At the GW (G₀W₀@HSE06) level, Na6OTe2 [No. 225] shows a calculated Eg^dir of 2.158 eV.
At the HSE06 hybrid DFT level, AgPbSeF [No. 129] (under biaxial strain of -1.5% in the (001) plane) shows a calculated band gap of 2.02 eV.
At the MS-B86bl level, CdTa2O6 [No. 12] shows an E_form of -2.32 eV/atom.
According to MS2, TiHfGa6 [No. 123] (in the ScHfGa6 lattice) (remark: doubtful) has an electronic DOS in a window of about ±0.2 eV centered on the Fermi energy of 0.523 states/eV per atom.
According to Stillinger-Weber (force field), Hg2Zn4S3Se3 [P3m1] (remark: without LO-TO splitting) has an ω_max(Γ) of 448 1/cm.
According to HSE06 hybrid DFT, SrLaAg2As2 [No. 164] has an E_form of -0.90 eV/atom.
At the DFT-LDA level, RbKCaH4 [No. 107] (remark: without LO-TO splitting) shows an ω_max(Γ) of 1279 1/cm.
At the r2SCAN meta-GGA level, LiTiZnGa [No. 47] shows a calculated band gap of 0.00 eV.